Simulation summary

Calculations on LiZn (I41/amd) with PBEsol yield a calculated band gap of 0.0 eV.

With HSE06@PBE, we obtain for BiNaK2F6 (P4/mmm, no. 123) a calculated band gap of 4.5 eV.

With rev-vdW-DF2, we obtain for ordered SnS0.6Se1.4 (P3m1, no. 156) ((0001) plane strained biaxially by -1.5%) a calculated band gap of 0.4 eV.

With HSE06@PBE, we obtain for octalithium plumbate (Li8PbO6) (R-3, no. 148) (-3% equibiaxial strain in (11-20), other strain components zero) a calculated band gap of 4.4 eV.

Calculations on Ni3PtGe2Si2 (P4mm, no. 99) ((001) plane strained biaxially by -3%) with r2SCAN yield a calculated band gap of 0.0 eV.

With mBJ, we obtain for ordered Ga0.5Al0.5N (P3m1, no. 156) (ordered P3m1 structure with 50% unlike-atom pairs) a calculated band gap of 4.0 eV.

With PBE, we obtain for V3ZrC4 (R-3m, no. 166) (same cell size and shape as ZrNb3C4) a calculated band gap of 0.0 eV.

Calculations on ordered Sn0.5Si0.5O2 (Pmn21, no. 31) ((001) plane strained biaxially by -1%) with PBE+D3 yield a calculated band gap of 1.8 eV.

Calculations on GaB2N2P (P3m1, no. 156) (same cell size and shape as AlB2N2P) with HSE06 yield a calculated band gap of 1.4 eV.

Calculations on disodium selenate (Na2SeO4) (Fddd, no. 70) (ε_[001] = +1.6%, uniaxial) with PBE+D3(BJ) yield a calculated band gap of 2.8 eV.

Calculations on Pb2BiLiO6 (R3, no. 146) with HSE06@PBE (remark: doubtful: the step to a band edge, which was taken from another method's bands, may not hold here) yield a calculated band gap of 1.5 eV.

With GW (G0W0@LDA), we obtain for NaCl-type silver monochloride ((001) plane strained biaxially by +1%) a calculated band gap of 2.3 eV. Experiment gives unstrained AgCl (Fm-3m) a band gap of 3.2 eV (298 K).

With PBE, we obtain for NbBi2NaO6 (P4mm, no. 99) a calculated band gap of 1.4 eV.

Calculations on MoMnN2 (P-6m2, no. 187) (at a pressure of 6 GPa) with PBEsol yield a calculated band gap of 0.0 eV.

With LDA, we obtain for SrBaZr2O6 (P4/mmm) a calculated band gap of 3.1 eV.

Calculations on TiSnN2 (R-3m, no. 166) (at a pressure of 10 GPa) with PBEsol yield a calculated band gap of 0.0 eV.

With HSE06@PBE, we obtain for GeY2S4 (I-4m2, no. 119) (ε_[001] = +0.75%, uniaxial) a calculated band gap of 1.9 eV.

Calculations on InScN2 (P3m1) (on the lattice of InAlN2) with GW (G0W0@PBE) yield a calculated band gap of 2.7 eV.

Calculations on Sb2S3 (Pnma) (+0.75% uniaxial strain along [010]) with PBE0 yield a calculated band gap of 2.5 eV. Measurements on unstrained Sb2S3 (Pnma) find a band gap of 1.78 eV (direct).

With PBEsol, we obtain for BiLiMg (F-43m, no. 216) a calculated band gap of 0.0 eV. As measured, it has a band gap of 0.4 eV (antifluorite type).

With r2SCAN, we obtain for TiAl2PbO6 (P-3m1, no. 164) a calculated band gap of 0.0 eV.

With HSE06@PBE, we obtain for Y2GeSiO7 (Cm, no. 8) ((010) plane strained biaxially by +1.5%) a calculated band gap of 6.0 eV.

With GW (G0W0@PBE), we obtain for ordered In0.5Ga0.5S (P-6m2, no. 187) a calculated band gap of 1.9 eV.

With HSE06, we obtain for Sc3GaO6 (R-3, no. 148) (at a pressure of 6 GPa) a calculated band gap of 6.1 eV.